crystal, space group, theory, result, expt.
WGeSi, I4mm, SevenNet-0 (machine-learned potential), elastic modulus C44 48.11 GPa; Poisson's ratio (Voigt–Reuss–Hill average) 0.363; longitudinal sound velocity vl (polycrystalline) 4.855 km s⁻¹; S-wave velocity of the polycrystalline material 2.251 km s⁻¹; ΘD (elastic) 309.5 K, -
NbTaTiC3, P3m1, PET-OMat-S (machine-learned potential), elastic modulus C44 196.5 GPa, -
NbTaC2, P-6m2, SevenNet-0 (machine-learned potential), elastic modulus C44 77.47 GPa; Poisson's ratio (Voigt–Reuss–Hill average) 0.318; longitudinal sound velocity vl (polycrystalline) 6.228 km s⁻¹; S-wave velocity of the polycrystalline material 3.218 km s⁻¹; ΘD (elastic) 471.8 K, -
Ga4In3P2As5, R3m, PET-OMAD-S (machine-learned potential), "elastic modulus C44 26.32 GPa; Poisson's ratio (Voigt–Reuss–Hill average) 0.285; hardness (Vickers, empirical estimate) 4.666 GPa", -
Cd8TeS3Se4, R3m, Stillinger-Weber (force field), elastic modulus C44 30.05 GPa; highest Γ-point phonon frequency of the simulation cell 353.9 cm⁻¹; excess enthalpy over a mechanical mixture of R3m Cd2SSe and R3m Cd2TeSe 8.579 meV atom⁻¹; Poisson's ratio (Voigt–Reuss–Hill average) 0.253; longitudinal sound velocity vl (polycrystalline) 4.232 km s⁻¹; S-wave velocity of the polycrystalline material 2.435 km s⁻¹, -
Sn2NiFe, P6/mmm, MACE-MPA-0 (machine-learned potential), elastic modulus C44 48.45 GPa; highest Γ-point phonon frequency of the simulation cell 228.0 cm⁻¹, -
Sn2ZnMgO6, R3, rigid-ion Morse (force field), elastic modulus C44 47.23 GPa; highest Γ-point phonon frequency of the simulation cell 753.4 cm⁻¹; Poisson's ratio (Voigt–Reuss–Hill average) 0.312; longitudinal sound velocity vl (polycrystalline) 6.159 km s⁻¹; S-wave velocity of the polycrystalline material 3.222 km s⁻¹; ΘD (elastic) 477.7 K, -
Nb4Li3NaN8, R-3m, MACE-MPA-0 (machine-learned potential), elastic modulus C44 48.52 GPa; highest Γ-point phonon frequency of the simulation cell 645.3 cm⁻¹; Poisson's ratio (Voigt–Reuss–Hill average) 0.238; longitudinal sound velocity vl (polycrystalline) 7.057 km s⁻¹; S-wave velocity of the polycrystalline material 4.136 km s⁻¹; ΘD (elastic) 611.0 K, -
Al6Ag3Ni, P-3m1, MACE-MPA-0 (machine-learned potential), elastic modulus C44 19.95 GPa; highest Γ-point phonon frequency of the simulation cell 326.6 cm⁻¹; excess enthalpy over a mechanical mixture of P-3m1 Ag2Al3 and P-3m1 Ni2Al3 32.00 meV atom⁻¹; Poisson's ratio (Voigt–Reuss–Hill average) 0.368; longitudinal sound velocity vl (polycrystalline) 4.745 km s⁻¹; S-wave velocity of the polycrystalline material 2.167 km s⁻¹, -
lonsdaleite (carbon), -, PET-OMat-S (machine-learned potential), elastic modulus C44 465.8 GPa; Poisson's ratio (Voigt–Reuss–Hill average) 0.067; longitudinal sound velocity vl (polycrystalline) 17.93 km s⁻¹; S-wave velocity of the polycrystalline material 12.21 km s⁻¹; ΘD (elastic) 2214 K, "C (cubic, Fd-3m): transverse speed of sound = 12.304 km/s (0 K); C (diamond, Fd-3m): Poisson's ratio = 0.07 (indenter), longitudinal speed of sound = 18000 m/s (average value), Debye temperature = 1860 K (approximate)"
Fe2PtNi9, P4/mmm, MACE-MPA-0 (machine-learned potential), elastic modulus C44 128.0 GPa, -
NaTaO3 (sodium tantalate), R-3, DFT (PBE), elastic modulus C44 23.52 GPa; Poisson's ratio (Voigt–Reuss–Hill average) 0.290; longitudinal sound velocity vl (polycrystalline) 4.571 km s⁻¹; S-wave velocity of the polycrystalline material 2.484 km s⁻¹; ΘD (elastic) 347.9 K, -
BiTlSeTe, R3m, PET-OMAD-S (machine-learned potential), elastic modulus C44 28.55 GPa; Poisson's ratio (Voigt–Reuss–Hill average) 0.281; longitudinal sound velocity vl (polycrystalline) 2.651 km s⁻¹; S-wave velocity of the polycrystalline material 1.462 km s⁻¹; ΘD (elastic) 154.3 K, -
CuLiCl2, P3m1, DFT (PBE), elastic modulus C44 8.00 GPa, -
Ga3SbS4, I4/mmm, DFT (PBEsol), elastic modulus C44 18.05 GPa, -
Ni2AsBi, P-6m2, PET-OMat-S (machine-learned potential), elastic modulus C44 28.77 GPa; Poisson's ratio (Voigt–Reuss–Hill average) 0.380; longitudinal sound velocity vl (polycrystalline) 3.838 km s⁻¹; S-wave velocity of the polycrystalline material 1.691 km s⁻¹; ΘD (elastic) 220.7 K, -